First-principles data

[r2SCAN] amorphous In-Ga-Zn oxide (In:Ga:Zn = 1:4:1), O atom (bonded to 2 Ga and 1 Zn; 3.21 Å from the defect) at interstitial H (charge -1; as a hydroxyl; nearest metals Ga at 2.4 Å, Ga at 2.5 Å, In at 2.5 Å, Ga at 3.3 Å and Ga at 3.5 Å) (remark: not checked against measurements; a learned potential made the glass; the structure isn't a minimum in HSE06; metals trap two of the electrons, and in HSE06 such forms are almost never as stable as charge +1; includes a lasting rearrangement of the glass; without the cell's charged background, about 0.2 eV higher per unit of positive charge; with the core hole its sign may differ): ΔE_B(O 1s, initial state) with respect to the pristine-film O average = -0.30 eV, O 1s binding energy shift in the initial-state approximation, relative to the same atom without the defect = 0.02 eV
[harmonic transition-state theory on RPBE//rev-vdW-DF2] MoO2I2* + Si* → MoO2I* + SiI* on Mo(321) (5.4 Si/nm² precoverage), surface cell area 1.11 nm² (remark: it may split as it lands; may be too fast, as any rise to the separated fragments isn't counted): log10 of the forward rate constant in s⁻¹ at 200 °C, per site at unit coverages = 6.1, log10 of the forward rate constant in s⁻¹ at 300 °C, per site at unit coverages = 7.2, log10 of the forward rate constant in s⁻¹ at 400 °C, per site at unit coverages = 8.0
[optB88-vdW//rev-vdW-DF2] adsorbed H atom on RuAl(110) with mixed Al–Ru termination (remark: the same calculation in rev-vdW-DF2 missed its lab check): formation energy E_f with respect to gaseous H2 = -0.60 eV
[r2SCAN] InGaZnO4 [P2/m], Al-vacancy pair (Al_Zn–V_In), cations ordered, In site, first shell of 6 O with mean distance 2.19 Å, m_tot = 1 μB at q = -1 and 0 μB at q = -2 (remark: from an extrapolated curve; such values missed their lab check): relaxation energy in charge state -1, from the equilibrium geometry of charge state -2 = 0.44 eV, Huang–Rhys factor on the q = -1 potential energy surface, starting from the q = -2 structure = 11
[HSE06] an O vacancy with 2 N in place of 2 O beside it near the interface of HfO2 on Si(001), 0.3 Å into the amorphous HfO2 from interface 1, the upper (001) face of Si against HfO2 (remark: one site in one model; its rebonding leaves an atom further out short of a bond): integrated spin density in charge state -2 = 0.00 Bohr magnetons
[PBEsol] diffusion of the interstitial C along the (114)[1-10] symmetric tilt grain boundary in C11b WSi2 (remark: not checked against measurements): energy of the defect at the boundary minus that of the same defect in bulk WSi2 = -2.72 eV
[r2SCAN ΔSCF on r2SCAN+rVV10 geometries] clean (100) surface of TiN, surface Ti atom (bonded to 5 N, and to C of the adsorbate; 0.1 Å above the adsorbate-free surface's top heavy atom) beside intact adsorbed CH3, 0.86 nm⁻² coverage (remark: its lab check passed, but had no case like this): Ti 2p3/2 core-level shift with respect to the substrate line = 0.42 eV, Ti 2p3/2 XPS shift due to initial-state effects, measured from the substrate's own peak = 0.38 eV, Ti 2p3/2 final-state shift vs. the substrate line = 0.04 eV
[G0W0@ωB97X-D3(BJ)//ωB97X-D3(BJ)] gaseous InMe2F, name: fluorodimethylindium (remark: not checked against measurements): binding energy of occupied level 8 counted down from the HOMO, degenerate levels counted once = 22.2 eV, binding energy of occupied level 9 counted down from the HOMO, degenerate levels counted once = 24.7 eV, binding energy of occupied level 10 counted down from the HOMO, degenerate levels counted once = 33.5 eV
[r2SCAN] beta-Ga2O3 [C2/m], C on O's site next to Zn on Ga's site, charge +3, on the O site with 3 Ga at 1.84 to 1.94 Å and the Ga site with 4 O at 1.84 to 1.87 Å (remark: such values missed their lab check): initial-state chemical shift of the oxygen 1s binding energy for one atom 1.7 Å from the centre of the defect, referenced to the perfect lattice = 2.25 eV, initial-state chemical shift of the oxygen 1s binding energy for one atom 1.8 Å from the centre of the defect, referenced to the perfect lattice = 2.87 eV, initial-state chemical shift of the oxygen 1s binding energy for one atom 2.5 Å from the centre of the defect, referenced to the perfect lattice = 0.34 eV, initial-state chemical shift of the oxygen 1s binding energy for one atom 2.9 Å from the centre of the defect, referenced to the perfect lattice = 3.24 eV, initial-state chemical shift of the oxygen 1s binding energy for one atom 3.0 Å from the centre of the defect, referenced to the perfect lattice = 1.19 eV, initial-state chemical shift of the oxygen 1s binding energy for one atom 3.3 Å from the centre of the defect, referenced to the perfect lattice = 1.03 eV
[r2SCAN] WC [P-6m2], B at a vacancy trap on the C sublattice, B adjacent to 6 W and 2 C, including the cost of creating the vacancy, B2H6 as B source with H2 as by-product, elemental reservoir for the removed C (remark: not checked against measurements): solution energy E_sol excluding zero-point energy = 0.92 eV, E_sol (with ZPE) = 0.61 eV
[r2SCAN] NiAl3 [Pnma], brittle cleavage parallel to the (001) crystallographic plane, cementite-type structure, axes c < a < b, cut between atomic planes 1.10 Å apart, with Al outermost on both sides: areal density of broken bonds = 41.6 per nm², P-wave modulus perpendicular to the plane = 201 GPa
[TASK on r2SCAN geometries] c-BN:Sn (F-43m) with Sn_B on 3.12% of B sites, 2.7×10²¹ cm⁻³, neutral dopants arranged periodically, fixed undoped r2SCAN cell, without spin-orbit interaction (remark: not checked against measurements): number of conduction-band electrons per donor = 1
[DD-PBE0 on HSE06 geometries] baddeleyite-type HfO2, Nb-Sc pair (Nb_Hf–Sc_Hf), charge -1, spin 1/2, about C1 symmetry, nucleus: Hf with 7 O at 2.02 to 2.26 Å, 3.39 Å from the atom with the most spin: net spin within the atom's Voronoi cell = 0.007 electrons
[LAK on r2SCAN geometries] amorphous InGaZnO_x (In/Ga/Zn molar ratio 3/2/1), O atom (neighbours In at 2.02 Å (which has 4 O), In at 2.07 Å (5 O), In at 2.19 Å (5 O); 2.58 Å from the defect) at an O vacancy (charge +2; the missing O was bonded to 4 In; nearest metals In at 2.3 Å, In at 2.5 Å, In at 2.6 Å, In at 2.9 Å and In at 3.2 Å) (remark: such values missed their lab check; a learned potential made the glass): NQCC C_Q for ¹⁷O = 5.70 MHz, EFG asymmetry parameter η = 0.34
[harmonic transition-state theory on r2SCAN+rVV10//rev-vdW-DF2] reaction Si3H8* → SiH3SiHSiH3* + H* on Si-terminated MnP-type RhSi(011) (axes b < a < c) precovered with 4.4 PF3 per nm², surface cell area 1.58 nm² (remark: the same calculation in rev-vdW-DF2 missed its lab check on clean surfaces' barriers): decadic logarithm of the reactive sticking coefficient at 300 °C in the absence of blocking by the layer = -5.4
[optB86b-vdW] a bilayer of α-In2Se3-type In2Te3 (fourfold side down) on α-In2Se3-type In2Te3 (fourfold side up) midway between AcBbA BaAcB and AcBbA CbBaC stacking, sites lettered from the bottom, anions in capitals (remark: not checked against measurements; a layer's own planes begin to slip between the stable stackings; sensitive to the choice of valence shells): energy relative to AcBbA BaAcB stacking = 20.03 meV per unit cell